GGA-PBEsol gives a neutral Rh-on-Sn antisite in CrRh2Sn (I4/mmm) (32-atom cell) a spin polarisation in the vicinity of the Fermi level of -5.45 %, a total magnetization of the cell of 2.464 μ_B and a largest on-site spin moment of 2.743 μ_B. r²SCAN gives a freestanding sheet of Co2Te2ClBr (Pmm2) (2 layers thick) (remark: doubtful) a spin polarisation in the vicinity of the Fermi level of 2.08 %. r²SCAN predicts that an aluminum-on-cobalt substitution (site 2 of 3) in Ti6MoCo5 (C2/m) (1-in-15 replacement) has a spin polarisation in the vicinity of the Fermi level of 52.36 % and a largest on-site spin moment of 1.404 μ_B. r²SCAN predicts that Co3PdNi2(11-20) (P-6m2) (5.1 Å thin film) (remark: doubtful) has a spin polarisation in the vicinity of the Fermi level of -63.53 %. HISS gives MnFe2Ni3(010) (Amm2) (5.2 Å thin film) (remark: doubtful) a spin polarisation in the vicinity of the Fermi level of 7.84 %. GGA-PBEsol predicts that a tungsten-on-chromium substitution in CrCo3 (Pm-3m) (1-in-8 replacement) has a spin polarisation in the vicinity of the Fermi level of -27.50 %. GGA-PBEsol predicts that a cobalt-on-palladium substitution in PtPd3In4 (R3) (1-in-12 replacement) has a spin polarisation in the vicinity of the Fermi level of -16.06 %, a total magnetization of the cell of 1.159 μ_B and a largest on-site spin moment of 0.988 μ_B. HSE06 predicts that Mn substituting for Ti in Ti2In5 (P4/mbm) (1 in 8) has a spin polarisation in the vicinity of the Fermi level of 6.17 % and a largest on-site spin moment of 4.386 μ_B. mBEEF gives Pt substituting for Rh (site 1 of 2) in Ti2CrRh2CoAl2 (P-4m2) (1 in 8) (remark: doubtful: the average over energy may be far from the value at the Fermi level itself, and can even change the other way) a spin polarisation in the vicinity of the Fermi level of -34.01 %. LDA gives Sb substituting for In in Ni3In (Pm-3m) (1 in 8) (remark: doubtful: the average over energy may be far from the value at the Fermi level itself, and can even change the other way) a spin polarisation in the vicinity of the Fermi level of -18.57 %. HSE06 predicts that SrCo2Ga2(100) (I4/mmm) (4.1 Å thin film) (remark: doubtful) has a spin polarisation in the vicinity of the Fermi level of 8.57 %. GGA-PBEsol predicts that the (100) surface of CaMnFeSi2 (I-4m2) (7.7 Å film) (remark: doubtful) has a spin polarisation in the vicinity of the Fermi level of -38.04 %. r²SCAN predicts that Gd2Pd2In(100) (P4/mbm) (3.8 Å thin film) has a spin polarisation in the vicinity of the Fermi level of 10.07 % and a largest on-site spin moment of 7.140 μ_B. HSE06 gives a (110) film of Y2RuCo (about 7 Å thick, with Pt for the outermost Co) (remark: doubtful) a spin polarisation in the vicinity of the Fermi level of 3.26 %. r²SCAN predicts that the (110) surface of Hf4ZrCo5 (P4/mmm) (4.4 Å film) has a spin polarisation in the vicinity of the Fermi level of -20.77 %. GAM gives Zr substituting for Sc in ScCu2O4 (C2/c) (1 in 4) a spin polarisation in the vicinity of the Fermi level of 29.61 %, a total magnetization of the cell of 4.362 μ_B and a largest on-site spin moment of 0.297 μ_B. BEEF-vdW gives Co5Cu2(100) (Immm) (6.2 Å thin film) (remark: doubtful) a spin polarisation in the vicinity of the Fermi level of -73.71 %. GGA-PBEsol predicts that a neutral iron vacancy in Sc3FeC3 (Cmcm) (supercell size: 28 atoms) (remark: doubtful: the cells may be in different spin or electronic states, so their differences needn't come from the stated change) has a spin polarisation in the vicinity of the Fermi level of 4.68 %, a total magnetization of the cell of 2.342 μ_B and a largest on-site spin moment of 0.740 μ_B. GGA-PBEsol gives the (110) surface of RhNiCu4 (P4/mmm) (3.6 Å film) a spin polarisation in the vicinity of the Fermi level of -45.32 % and a largest on-site spin moment of 0.520 μ_B. GGA-PBEsol predicts that a (010) thin film of IrCo (~8 Å thick ({0001} of the parent hexagonal lattice), outermost Co replaced by Ru) has a spin polarisation in the vicinity of the Fermi level of -1.66 %. HISS gives Fe2PtPdNi2(110) (P4/mmm) (3.7 Å thin film) (remark: doubtful) a spin polarisation in the vicinity of the Fermi level of 5.53 %. r²SCAN predicts that an iron-on-magnesium substitution in MgSc3S (Pm-3m) (1-in-8 replacement) has a spin polarisation in the vicinity of the Fermi level of -1.70 %, a total magnetization of the cell of 1.182 μ_B and a largest on-site spin moment of 2.824 μ_B. r²SCAN predicts that KNa2CrO4 (I-42m) has a spin polarisation in the vicinity of the Fermi level of 99.93 % and a largest on-site spin moment of 0.817 μ_B. BLYP predicts that a phosphorus-on-oxygen substitution in perovskite strontium ferrate(IV) (1-in-24 replacement) (remark: doubtful) has a spin polarisation in the vicinity of the Fermi level of -43.54 %.